First-principles data

compound & case & method & energy of substitution [eV] \\
\hline
4H-carborundum & $\mathrm{P_{C}}$ center (site 2 of 2), under -1% of biaxial strain in the (0001) plane, 1 in 16 & PBE & 3.24 \\